Simulation summary

Calculations on an O atom (bonded to 2 Ga and 1 Zn; 2.95 Å from the defect) at an O vacancy (charge +2; the missing O was bonded to 1 In, 1 Ga and 1 Zn; nearest metals In at 2.2 Å, Ga at 2.5 Å, Zn at 2.7 Å, Zn at 3.0 Å and Ga at 3.8 Å) in amorphous oxide with a metal composition of In:Ga:Zn = 1:3:2 with LAK on r2SCAN geometries (remark: such values missed their lab check; a learned potential made the glass; includes a lasting rearrangement of the glass) yield a ¹⁷O quadrupolar coupling constant C_Q of 4.88 MHz.

Calculations on Mo(C6H6)2 adsorbed on a full inhibitor layer of aniline (bound by aniline → C6H6N* + ½ H2; 2.0 per nm²), less one molecule per cell, on bare W(110) surface (supercell area of 1.48 nm²) with transition-state theory on r2SCAN+rVV10 (remark: not checked against measurements; a structure isn't fully relaxed; with estimated vibrations) yield an Arrhenius activation energy of molecular desorption at 250 °C of 4.30 eV, a log10(ν_des / s⁻¹) for desorption of the intact molecule at 250 °C of 17.6, a decadic logarithm of the molecular desorption rate constant in s⁻¹ at 150 °C of -33.7, a decadic logarithm of the molecular desorption rate constant in s⁻¹ at 250 °C of -23.8 and a decadic logarithm of the molecular desorption rate constant in s⁻¹ at 350 °C of -17.2.

Calculations on an O atom (neighbours Zn at 1.92 Å (which has 4 O), In at 2.01 Å (5 O), In at 2.19 Å (2 O); 3.15 Å from the defect) at an O vacancy holding one H (charge -1; as H on metal; the missing O was bonded to 2 In and 1 Ga; nearest metals Ga at 1.9 Å, In at 2.0 Å, In at 3.1 Å, Zn at 3.1 Å and In at 3.8 Å) in amorphous InGaZnO4 of low density (4.75 g/cm³) with r2SCAN ΔSCF (remark: not checked against measurements; a learned potential made the glass; it may ionize in a larger cell; metals trap two of the electrons, and in HSE06 such forms are almost never as stable as charge +1; without the cell's charged background, about 0.2 eV higher per unit of positive charge) yield an O 1s chemical shift in binding energy, referenced to the average of all O sites in the defect-free film of -1.10 eV.

Calculations on MoBr adsorbed on Si-terminated tetragonal MoSi2(112) precovered with 7.3 Si per nm² (1.24 nm² cell) with optB88-vdW//rev-vdW-DF2 (remark: the same calculation in rev-vdW-DF2 missed its lab check on clean surfaces; the search may have missed a lower arrangement of the layer) yield a formation energy referenced to solid Mo and gas-phase HBr and H2 of -1.51 eV and a shift in adsorption energy vs. the clean surface (positive if weaker) of 0.10 eV.

Calculations on the aqueous conversion of [SbF3(H2O)2] (roughly square pyramidal, singlet) to [SbF3(H2O)] (seesaw, singlet) (balanced by liquid water) with LC-ωPBE-D3(BJ)/SMD//B3LYP-D4 with no outer waters (remark: not checked against measurements) yield a Gibbs energy change under standard-state conditions at 25 °C of -9.4 kJ/mol.

Calculations on a neutral Ag atom interacting with a neutral Pt atom in vacuum (lowest potential curve found, separated-atom asymptote set to zero) with scalar-relativistic MP2 (remark: not checked against measurements) yield a pair interaction energy at an interatomic distance of 0.9 Å of 448.9 eV and a pair interaction energy at an interatomic distance of 1 Å of 279.8 eV.

Calculations on one Al atom on free-standing monolayer GaSe with one Se vacancy in the upper face with r2SCAN+rVV10 (remark: not checked against measurements; may not be converged; a lower state that displaces an atom of the sheet isn't counted) yield a barrier to cross the sheet from its most stable binding site of 2.47 eV.

Calculations on the reaction O-H* + HfI4 → O-HfI3* + HI on a-SiO2 with an OH site density of 4.1 sites/nm² (supercell area of 1.45 nm²) with HSE06-D3(BJ)//r2SCAN+rVV10 (remark: r2SCAN+rVV10 missed its lab check on barriers; one patch of a glass that a learned potential made; the adsorbed and transition states count from slightly different forms of the surface; the slab has a lower form) yield an activation barrier from the adsorbed state of 0.70 eV.

Calculations on zinc-blende SiC (3C, F-43m) containing 7.6×10²⁰ Te atoms/cm³ in place of 1.56% of the Si atoms (neutral dopants in a periodic supercell, undoped r2SCAN lattice parameters, without SOC) with LAK on r2SCAN geometries (remark: the same calculation in HSE06 missed its lab check) yield a height of the Fermi level above the valence band top of 2.593 eV, an electron optical mass of 0.387 m_0 and a plasma energy Ep without background dielectric screening of 2.32 eV.

Calculations on the reaction Ni(CO)3* → Ni(CO)2* + CO* on Al/Ni-terminated NiAl(110) precovered with 5.3 Al(CH3) per nm² (A = 0.94 nm²) with harmonic transition-state theory on RPBE//rev-vdW-DF2 (remark: the barrier may be too low, as DFT didn't follow the whole path) yield a decadic logarithm of the forward rate coefficient in s⁻¹ at 200 °C of 10.0, a decadic logarithm of the forward rate coefficient in s⁻¹ at 300 °C of 10.5, a decadic logarithm of the forward rate coefficient in s⁻¹ at 400 °C of 10.9 and a log10(k_rev/s⁻¹) at 300 °C, per site at unit coverages of 0.3.

With optB88-vdW//r2SCAN+rVV10, we obtain for the reaction [C6H5N]H* + Hf(NEtMe)4 → [C6H5N]Hf(NEtMe)3* + HNEtMe (Hf(NEtMe)4 = tetrakis(ethylmethylamido)hafnium) at a full inhibitor layer of aniline (bound by aniline → C6H6N* + ½ H2; 1.9 per nm²) on bare Ru(0001) surface (supercell area of 1.57 nm²) (remark: not checked against measurements) an apparent activation energy relative to the separated reactants of -0.64 eV, an activation barrier from the adsorbed state of 0.72 eV, a reaction energy to the adsorbed products, relative to the separated reactants of -1.66 eV and a ΔE, separated reactants → separated products of -0.88 eV.

With rev-vdW-DF2, we obtain for a bilayer of α-In2Se3-type In2S3 (fourfold side down) on α-In2Se3-type In2S3 (fourfold side up) sliding from AcBbA BcCaB to AcBbA CaAbC stacking (stacking written from the bottom layer up, anion sites capitalized) (remark: not checked against measurements; a layer's own planes slip at some shifts, so it may keep its form only by symmetry) a lattice constant set equal to that of the freestanding monolayer of 3.891 Å, a change in electrostatic potential difference across the slab (vacuum above minus vacuum below) of -21.5 mV and a magnitude of ΔP_2D/2 on switching (out-of-plane dipole per unit area) of 0.095 pC/m.

Calculations on the gas-phase reaction Sc(nPr)Cl2 → ScCl2 + nPr with PBE0-D3(BJ) yield an initial-state Sc-C bond length for the ligand that is lost of 2.124 Å, a summed Wiberg-Mayer bond order to the departing ligand of 0.81, a relaxed bond force constant k_relaxed for the bond that dissociates of 180 N/m, a net Bader charge on the leaving group in the reactant of -0.49 e and an electronic dissociation energy to frozen fragments of 328 kJ/mol.

Calculations on a titanium substitutional on indium (TiIn) in InN (Δμ_Ti = -3.77 eV, Δμ_In = 0 eV, relative to the elemental phases) with r2SCAN with HSE06 band edges (remark: an unsure finite-size correction; not checked against measurements) yield a defect formation energy at the valence band maximum (q = +1) of -1.17 eV and a defect formation enthalpy with the Fermi energy at midgap of -0.83 eV.

Calculations on the band of the twist of GeH2 bonded to two Si (mixed with the wag of GeH2 bonded to two Si; one mode per cell) at the reacting site before the step H* + H* → H2(g) (with one atom from each of two neighbouring top atoms that aren't dimerised (SiH-H and GeH-H); each site atom also has an outer H) on Si(001)-2x1 with a chemisorbed H layer (simulation cell of 2.4 nm²) with DFT-PBEsol yield a harmonic frequency ω of 553 cm^-1.

Calculations on La2RhSi3 (#191) (at the r2SCAN equilibrium geometry) with r2SCAN + spin-orbit coupling + Boltzmann transport with a constant relaxation time (remark: the same calculation in r2SCAN missed its lab check on Hall coefficients for a constant mean free path) yield an ordinary RH at 295 K (H ∥ a, low-field limit, negative if electron-like) of -1.48 ×10⁻¹⁰ m³/C, an ordinary weak-field Hall coefficient at 295 K with the field along the c axis (negative for electron-like carriers) of 33.5 ×10⁻¹⁰ m³/C and an ordinary RH at 295 K (low-field limit, directional average, negative if electron-like) of 10.2 ×10⁻¹⁰ m³/C.

Calculations on the gas-phase dissociative ionization e⁻ + SiCpH → SiH + Cp⁺ + 2 e⁻ with CCSD(T)//ωB97X-D3(BJ) (remark: not checked against measurements) yield a 0 K thermochemical threshold energy of 11.47 eV.

With rev-vdW-DF2, we obtain for the reaction Ir(Me-amd)(CO)2* → Ir(Me-amd)(CO)* + CO* on Al/Ir-terminated IrAl(110) (Me-amd: N,N'-dimethylacetamidinate) (remark: this method puts whole depositions too far uphill) a ΔE_rxn (species adsorbed separately) of -0.78 eV.

With DFT (r2SCAN), we obtain for an O atom (bonded to 1 In, 1 Ga and 1 Zn; 3.52 Å from the defect) at interstitial H (charge -1; as a hydroxyl; nearest metals Zn at 2.3 Å, Zn at 2.5 Å, Zn at 2.7 Å, In at 2.7 Å and In at 2.8 Å) in amorphous oxide with a metal composition of In:Ga:Zn = 4:2:3 (remark: not checked against measurements; a learned potential made the glass; it may ionize in a larger cell; metals trap two of the electrons, and in HSE06 such forms are almost never as stable as charge +1; without the cell's charged background, about 0.2 eV higher per unit of positive charge; with the core hole its sign may differ) an initial-state O 1s core-level binding energy shift relative to the O average in the defect-free film of -0.04 eV and an initial-state ΔBE(O 1s) vs. the same atom without the defect of -0.04 eV.

Calculations on gaseous Rh(CO)(PMe3) (name: carbonyl(trimethylphosphine)rhodium) with ωB97M-V without VV10//ωB97X-D3(BJ) (remark: not checked against measurements) yield a mean electronic polarisability at zero frequency of 18.9 Å³.

Calculations on H interstitial near the amorphous Al2O3/amorphous InGa3Zn2O8 interface (d = 1.5 Å from interface 2 into a-InGa3Zn2O8, bonding: 1 O (q = +1), 1 Al + 1 Zn (q = -1)) with hybrid DFT (HSE06) (remark: one site in one model; shallow levels aren't counted) yield a Fermi-level-independent charge state in the band gap of amorphous InGa3Zn2O8 of 1 e.

With ωB97M-V//ωB97X-D3(BJ), we obtain for the PF + Cl⁺ dissociation channel of isolated PFCl⁺ (remark: not checked against measurements) a dissociation energy at 0 K of 8.00 eV.

With hybrid DFT (HSE06), we obtain for a technetium substitutional on silicon (TcSi) in 4H-SiC (#186) (at a hexagonal (h) Si lattice site, total spin moment 1 μB in the 0 charge state and 0 μB in the -1 charge state) a generalised configuration coordinate offset ΔQ between the 0 and -1 charge states of 0.62 amu^½ Å and a largest shift in atomic position between the relaxed 0 and -1 charge states of 0.06 Å.

With optB88-vdW//rev-vdW-DF2, we obtain for *RuO4 → *RuO3 + *O on RuAl(100) (Al-terminated) (remark: this method puts whole depositions too far uphill; the surface itself rearranges) a ΔE_rxn (species adsorbed separately) of -0.08 eV.

With HSE06 on r2SCAN geometries, we obtain for an O atom (bonded to 2 In and 2 Zn; 3.68 Å from the defect) at an O vacancy holding one H (charge -1; as H on metal; the missing O was bonded to 1 In and 2 Zn; nearest metals Zn at 1.8 Å, In at 2.1 Å, Zn at 2.8 Å, Zn at 2.8 Å and Zn at 3.0 Å) in amorphous In-Ga-Zn oxide (In:Ga:Zn = 1:3:6) (remark: such values missed their lab check; a learned potential made the glass; it may ionize in a larger cell; metals trap two of the electrons, and in HSE06 such forms are almost never as stable as charge +1) a ¹⁷O quadrupolar coupling constant C_Q of 2.57 MHz.

Calculations on Al_Hf–V_O pair at the 180° (010) DW in polar o-phase Hf0.5Zr0.5O2 (Pca2_1) (tetragonal displacement pattern kept, polar layers unshifted, cations ordered on alternate (001) planes, +1 charge state, defect at (x, y, z) = (0, 0, 0) and (-0.25, -0.25, 0.25) of the nonpolar parent cell, 3-fold O site, areal defect density 1/(53 Å²) on the wall, which moves with no O leaving its cation tetrahedron) with HSE06 on r2SCAN+rVV10 geometries (remark: not checked against measurements) yield a pristine-wall migration barrier for the same area of wall of 0.145 eV.

Calculations on gaseous Mn(CO)4⁻ (triplet, anion of: tetracarbonylmanganese) with PBE0-D3(BJ)//ωB97X-D3(BJ) (remark: the singlet is spin-contaminated, so the true gap is probably about twice this) yield a singlet–triplet splitting ΔEST (singlet minus triplet, no ZPE) of 0.19 eV.

Calculations on the conversion of NH2OH + Ti(OH)3(OTi(OH)3) to Ti(OH)3(ONH2) + Ti(OH)4 in water (non-ionized species at 1 mol·L⁻¹ in pure water, solvent not modeled explicitly) with r2SCAN-D4/SMD//B3LYP-D4 (remark: checked against only a few measurements) yield a Gibbs free energy change for the reaction at 25 °C of -19.4 kJ/mol.

With transition-state theory on optB88-vdW//r2SCAN+rVV10, we obtain for (cyclopentadienyl)tris(dimethylamido)hafnium adsorbed on a full inhibitor layer of butylphosphonic acid (bound by BuPO3H2 → PC4H10O3* + ½ H2; 5.4 per nm²) on bare Cu(111) surface (at a gas pressure of 10 Pa, in a 1.48 nm² simulation cell) (remark: not checked against measurements; with estimated vibrations) a lg θeq for molecular adsorption at 250 °C, with no reactions considered of -8.7.

Calculations on the reactant complex of the gas-phase reaction Al(CH3CH(CH3)O)(CH3)2 + Si(OH)(CH3)(OSiH3)2 → Al(OSi(CH3)(OSiH3)2)(CH3)2 + CH3CH(CH3)OH (singlet; second reactant: a molecular model of a silanol beside a methyl; surface modeled: a low-k organosilicate) with ωB97X-D3(BJ) yield an Al–O separation for the bond that undergoes scission in the reaction of 1.76 Å, a Mayer bond order of the Al–O bond broken in the reaction of 0.89, a H–O separation for the bond that undergoes scission in the reaction of 1.00 Å, a Mayer bond order of the H–O bond broken in the reaction of 0.82, a d(Al–O) for the bond formed by the reaction of 3.19 Å and an aluminum-oxygen bond order from Mayer analysis for the bond that the reaction forms of 0.04.

Calculations on TiI4 bound to the Si-terminated (210) face of TiSi (unit cell with b < c < a) with rev-vdW-DF2 (remark: this method missed its lab check on binding energies) yield a harmonic-oscillator adsorption free energy at 10 Pa, 200 °C of -1.73 eV, a harmonic-oscillator adsorption free energy at 10 Pa, 300 °C of -1.45 eV and a harmonic-oscillator adsorption free energy at 10 Pa, 400 °C of -1.18 eV.

Calculations on a Cl atom (bonded to Al; one of 2 alike) of intact adsorbed AlCl3 on (2×2) phase of fcc-site O on Ir(111) at 1/4 ML coverage (at a coverage of 0.98/nm²) with RPBE ΔSCF on r2SCAN+rVV10 geometries (remark: its lab check passed, but had no case like this) yield an EB(Cl 2p3/2) (EF = 0, calibrated to one experimental line) of 198.38 eV.